Crystal & System & Theory & Remark & Result \\
\hline
trigonal lithium metaniobate & substitutional Sr impurity at the Li site & DD-RSH-CAM & - & d_NN(Sr–O) at q = +1 2.29 Å; off-center displacement of Sr (charge state +1) 0.46 Å; d_NN(Sr–O) at q = 0 2.29 Å; off-center displacement of Sr (charge state 0) 0.42 Å \\
polar orthorhombic (Pca21) Hf₀.₅Zr₀.₅O₂ with Sr on 3.12% of the cation sites and compensating vacancies on 1.56% of the O sites & (111) film, +1% biaxial strain, Zr₁₆Hf₁₅SrO₆₃ SQS cell, homogeneous polarization switching via Pbcm with O crossing the cation planes & PBEsol & not checked against measurements & activation barrier for ferroelectric switching 151.3 meV per formula unit; ΔE(reversed − initial), same dopant site occupancy 0.5 meV per formula unit; ½ΔP on switching, c-axis component 66.5 μC/cm² \\
surface decomposition of CH₃C(CH)OH* to CH₃C(CH)O* + H* on the Al termination of NiAl(100) & - & rev-vdW-DF2 & not checked against measurements & reaction energy E_rxn, non-interacting separate adsorbates -1.62 eV \\
Fe_1 on Zn(0001) & - & transition-state theory on RPBE with r2SCAN+rVV10's prefactor & the same calculation in r2SCAN+rVV10 missed its lab check on barriers & site-to-site jump frequency per path along the easiest direction at 25 °C 8.1e+09 s⁻¹; site-to-site jump frequency per path along the easiest direction at 100 °C 2.6e+10 s⁻¹; site-to-site jump frequency per path along the easiest direction at 250 °C 9.9e+10 s⁻¹ \\